- tetragonal CaLaYHfCON2 (P4/nmm, tetragonal): r2SCAN formation energy -1.8 eV/atom
- monoclinic Cu2CdSiTeS3 (Cm, monoclinic): r²SCANh formation energy -0.6 eV/atom
- tetragonal LiSr2Co8Al6Si2 (P4/mmm, tetragonal): r2SCAN formation energy -0.4 eV/atom
- trigonal Y3Nb6C8 (P-31m, trigonal): r2SCAN formation energy -0.6 eV/atom
- orthorhombic GdRu2Si (Cmcm, orthorhombic): r2SCAN formation energy -0.6 eV/atom
- rhombohedral Pd5Pt3SiAs15 (R3, rhombohedral): r2SCAN formation energy -0.4 eV/atom
- hexagonal Pd3Pt3BeTe2 (P-62m, hexagonal): r2SCAN formation energy -0.3 eV/atom
- monoclinic Hf2N2Po (C2/c, monoclinic): HSEsol formation energy -1.5 eV/atom
- Ga2TiSe4 (P3m1): HSE06 formation energy -0.9 eV/atom
- rhombohedral KLa4Te5 (R-3m, rhombohedral): r²SCAN+rVV10 formation energy -1.8 eV/atom
- orthorhombic BeRh2O4 (Pnma, orthorhombic): HSE06 formation energy -1.4 eV/atom
- orthorhombic SrBiCuS3 (Cmcm, orthorhombic): r2SCAN formation energy -1.1 eV/atom
- triclinic Bi2PtO4 (P-1, triclinic): r²SCAN+D4 formation energy -1.0 eV/atom
- orthorhombic K2Mn(SO4)F3 (Pbcn, orthorhombic): r²SCAN+U formation energy -2.4 eV/atom
- orthorhombic ErZrNi (Pnma, orthorhombic): BEEF-vdW formation energy -0.3 eV/atom
- SrLaAlGeO6 (F-43m): r2SCAN formation energy -3.0 eV/atom